Calculated properties

Formula & Space group & System & Functional & Remark & Result \\
\hline
reaction Ru(cymene)(chd)* → Ru(cyclo[CH2CHCHCHCHCH])(cymene)* + H* on Ru(10-11) & - & chd: 1,3-cyclohexadiene, cymene: p-cymene & r2SCAN+rVV10//rev-vdW-DF2 & the same calculation in rev-vdW-DF2 missed its lab check; a lower path, on which other bonds change too, may exist & forward activation barrier from the adsorbed reactant 0.75 eV; TS energy vs. gas-phase reactant -1.75 eV \\
H diffusion away from the bulk at the Si-terminated PtSi(011) surface & - & axes b < a < c, 1.3 H atoms/nm², from its most stable site 2.37 to 4.73 Å deep to that up to 2.37 Å deep & BEEF-vdW on rescaled rev-vdW-DF2 geometries & not checked against measurements; a lower route may have been missed & ZPE-uncorrected overall barrier 0.26 eV \\
aqueous cleavage of the Si-O bond of Si(C3H7)(OH)2-OSiH3 (a cluster model of a low-k film or a silane's monolayer) by HF2⁻ & - & associative attack at 1 molar etchant, with 3 more water molecules included explicitly & ωB97M-V/SMD//B3LYP-D4 & this method missed its lab check; a lower path may exist & effective activation Gibbs energy at 25 °C (maximum rise above the lowest preceding minimum, reactants included) 62.2 kJ mol⁻¹; log₁₀(k$_{TST}$/s⁻¹) per bond (25 °C, [etchant] = 1 M) 1.9; log k$_2$ (Eyring, per bond, k$_2$ in M⁻¹ s⁻¹, 25 °C, infinite dilution) 1.9 \\
splitting of a free SiH(NH$_2$)$_3$ molecule into neutral Si(NH$_2$)$_3$ and H fragments & - & - & B2GP-PLYP-D3(BJ)//ωB97X-D3(BJ) & not checked against measurements & ΔE$_{diss}$(0 K) 3.97 eV \\
fluorinated α-Al$_2$O$_3$ (0001) surface with an F coverage of 10.2 nm⁻² & - & reaction Al(acac)2* + F* → Al vacancy + AlF(acac)2(g) at a top Al atom (originally bonded to 3 F and 3 O), on a reconstructed surface, cell area 1.37 nm² & ωB97M-V//r2SCAN+rVV10 & not checked against measurements; crowded by its periodic images; the starting site has a lower form; the surface has many rebuilt forms, and lower ones may exist & etch product desorption energy 5.88 eV \\
a-SiO$_2$ (normal density, bond-switching model) & - & reaction Si-O + H2O → Si-OH + H-O of one molecule with one Si-O bond, attack on the Si of an SiO4 unit at one 1.62 Å bond chosen for a low saddle point, leaving O shared by 2 Si with a bridging angle of 122° & r2SCAN+rVV10 & this method missed its lab check on reaction energies; the glass is a bond-switching model; the attacked bond doesn't fully break & overall reaction energy from the free gas molecule and guest-free glass to the product (negative if downhill) -0.08 eV \\
Si_Hf at the 180° domain wall on (010) in polar orthorhombic Hf$_{0.5}$Zr$_{0.5}$O$_2$ (space group Pca2_1) & - & with the tetragonal pattern kept and the polar layers in register, cations ordered in planes that alternate along c, at -2% biaxial strain across the polar axis, charge 0, defect at (0, 0, 0) of the non-polar parent's cell, one defect per 53 Å² of wall & r2SCAN on r2SCAN+rVV10 geometries & not checked against measurements; the wall slides freely from some places & E$_b$ to the domain wall (positive if attractive) 0.845 eV \\
isolated neutral Sr–Sr diatomic system & - & pair energy minus the sum of the isolated-atom energies, lowest state found & scalar-relativistic MP2 & not checked against measurements & two-body interaction energy at 2.8 Å separation 2.412 eV; two-body interaction energy at 3 Å separation 1.821 eV; two-body interaction energy at 3.25 Å separation 1.050 eV; two-body interaction energy at 3.5 Å separation 0.530 eV; two-body interaction energy at 3.75 Å separation 0.217 eV; two-body interaction energy at 4 Å separation 0.039 eV \\
indium gallium zinc oxide (InGaZnO$_4$) & #10 & vacancy-N pair (V$_{\mathrm{In}}$–N$_{\mathrm{O}}$), Ga and Zn ordered in rows, charge 0, spin 1, on the In site with 6 O at a mean 2.19 Å and the O site with 1 Ga and 3 In at a mean 2.15 Å, about C1 symmetry, nucleus: In with 5 O at 2.10 to 2.24 Å and 1 N at 2.36 Å, 2.36 Å from the atom with the most spin & r2SCAN on HSE06 geometries & the isotropic part lacks core polarization & ¹¹⁵In isotropic hyperfine constant 173 MHz; anisotropic ¹¹⁵In hyperfine interaction constant b (A∥ = a + 2b) 13.2 MHz \\
one N2 molecule on free-standing monolayer h-BN with a triangular nine-atom hole (six B and three N) whose 9 rim atoms each carry one H & - & - & r2SCAN+rVV10 & r2SCAN+rVV10 missed its lab check on the few such cases measured; a lower path may be missing & ΔE$_{TS}$ for permeation (vs. free gas) 0.044 eV; permeation barrier from the physisorbed state 0.185 eV \\
polar orthorhombic hafnium(IV) oxide & #29 & substitutional C on the O site, charge -1, spin 1/2, on the O site with 4 Hf at a mean 2.18 Å, about C1 symmetry, nucleus: Hf with 6 O at 2.04 to 2.28 Å and 1 C at 2.19 Å, 2.19 Å from the atom with the most spin & DD-PBE0 on HSE06 geometries & the electron may be partly the host's own; the isotropic part lacks core polarization & isotropic component of the ¹⁷⁷Hf hyperfine tensor 60.3 MHz; axial part (A∥ − A$_{iso}$)/2 of the ¹⁷⁷Hf hyperfine tensor 7.44 MHz \\
hafnon (hafnium(IV) silicate) & - & substitutional Bi on the Hf site, most stable configuration of each charge state & HSE06 & not checked against measurements & lowest principal value of the elastic dipole tensor for q = +1, E$_F$ = E$_{VBM}$ (positive = expansive) 1.6 eV; second-largest principal value of the elastic dipole tensor P$_{ij}$ at q = +1 with the Fermi level at the valence band edge (positive sign for expansion) 1.6 eV; highest principal component of the elastic dipole tensor, P$_{max}$ (charge state +1, Fermi level at the valence band maximum, positive for expansion of the host) 4.4 eV \\
gas-phase dissociative ionization e⁻ + n-Si4H10 → Si2H5⁺ + Si2H5 + 2 e⁻ & - & parent molecule: tetrasilane & r2SCAN-D4//ωB97X-D3(BJ) & not checked against measurements & 0 K thermochemical threshold energy 10.77 eV \\
gas-phase dissociative electron attachment e⁻ + SnMe3(NCO) → SnMe2(NCO)⁻ + CH3 & - & - & ωB97M-V//ωB97X-D3(BJ) & not checked against measurements & 0 K thermochemical threshold energy 0.53 eV \\
Zn/Hf co-substituted wurtzite AlN with cation-site fractions of 8.33% Zn and 8.33% Hf & - & stress-free, one Al$_{40}$Zn$_4$Hf$_4$N$_{48}$ SQS, homogeneous ferroelectric reversal along the path through the layered-hexagonal nonpolar reference & PBEsol & not checked against measurements & switching barrier E$_b$ 154.7 meV per formula unit; reaction energy of polarization switching, E$_{final}$ − E$_{initial}$, without dopant rearrangement 1.6 meV per formula unit; spontaneous polarization P$_s$ (half the switched charge along c) 124.4 μC cm⁻² \\
the reaction C2* → 2 C* on Si-terminated CoSi2(111) & - & - & rev-vdW-DF2 & the saddle has no imaginary mode on a rigid slab; the barrier may be too low, as DFT didn't follow the whole path & C–C distance at the transition state (breaking bond) 2.42 Å; total net Bader charge of the adsorbed species in the TS geometry -3.30 e; ZPE correction to the forward barrier -0.05 eV \\
single Cl-for-O substitution in an amorphous oxide with cation composition In:Ga:Zn = 2:1:2 & - & O site originally coordinated by Ga (1.80 Å), Zn (1.96 Å) and In (2.10 Å), E$_F$ at the CBM, referenced to ½Cl$_2$ and ½O$_2$ & HSE06 & a learned potential made the glass; not checked against measurements; one site in one model & defect formation energy, q = +1 2.02 eV; defect formation energy, q = -1 5.91 eV \\
a-InGaZnO (In:Ga:Zn = 1:3:2) & - & O atom (bonded to 2 Ga and 2 Zn; 3.01 Å from the defect) at interstitial H (charge -1; as a hydroxyl; nearest metals Zn at 2.4 Å, In at 2.7 Å, In at 2.8 Å, Ga at 2.8 Å and Ga at 3.0 Å) & HSE06 on r2SCAN geometries & such values missed their lab check; a learned potential made the glass; it may ionize in a larger cell; metals trap two of the electrons, and in HSE06 such forms are almost never as stable as charge +1 & nuclear quadrupole coupling constant C_Q of ¹⁷O 2.29 MHz \\
clean (110) surface of tungsten & - & tetrakis(dimethylamido)molybdenum adsorbed on a full inhibitor layer of aniline (bound by aniline → C6H6N* + ½ H2; 2.0 per nm²), less one molecule per cell,, 1.48 nm² supercell & transition-state theory on r2SCAN+rVV10 & not checked against measurements; with estimated vibrations & Arrhenius activation energy for molecular desorption (250 °C) 2.99 eV; log10(ν$_{des}$ / s⁻¹) for desorption of the intact molecule at 250 °C 23.1; log10(k$_{des}$/s⁻¹) for molecular desorption at 150 °C -12.5; log10(k$_{des}$/s⁻¹) for molecular desorption at 250 °C -5.7; log10(k$_{des}$/s⁻¹) for molecular desorption at 350 °C -1.1 \\
pyrrole adsorbed on amorphous Si3N4 with 4.3 NH2 and 4.3 NH per nm² & - & coverage 0.86 per nm², intact & r2SCAN+rVV10 & one small patch, and a learned potential made the glass; the surface is metastable, as it has a lower form & H-bond distance (shortest), adsorbate N-H donor, H···N acceptor 2.04 Å; maximum adsorption-induced N–H bond length change 0.019 Å \\
gaseous MoCl3(OMe) & - & name: trichloro(methoxo)molybdenum & binary-encounter-Bethe (BEB) theory on Hartree-Fock orbitals with an ωB97M-V threshold & not checked against measurements; Hartree-Fock's electronic state may differ from DFT's & ionization rate constant K$_{iz}$ for Maxwellian electrons at T$_e$ = 2 eV 2.7e-16 m³/s; ionization rate constant K$_{iz}$ for Maxwellian electrons at T$_e$ = 3 eV 2.5e-15 m³/s; ionization rate constant K$_{iz}$ for Maxwellian electrons at T$_e$ = 5 eV 1.9e-14 m³/s; ionization rate constant K$_{iz}$ for Maxwellian electrons at T$_e$ = 10 eV 1.1e-13 m³/s \\
bare (010) surface plane of NiSi (Pnma indexing, shortest cell edge along b) & - & full inhibitor layer of aniline (bound by aniline → C6H6N* + H*), supercell area 1.13 nm², surface density 2.7 molecules per nm² & r2SCAN+rVV10 & the slab has a lower form & electron work function 3.06 eV \\
β-Ga2O3 & C2/m & C on O's site, in its lowest form at each charge & HSE06 & not checked against measurements & V$_{rel}$ (q = -1, E$_F$ = VBM) 6.1 Å³; relaxation volume ΔV$_{rel}$ of the -1 charge state, Fermi energy at the conduction band edge -1.3 Å³ \\
RuCl(CO)* dissociation to RuCl* and CO* on the Al-terminated RuAl(100) surface at a precoverage of 5.6 C nm⁻² & - & surface cell area 1.07 nm² & rev-vdW-DF2 & this method puts whole depositions too far uphill; the surface itself rearranges; the layer rearranges into a higher form than its reference, and a lower one may exist & surface reaction energy ΔE, each adsorbate in its own cell 0.28 eV \\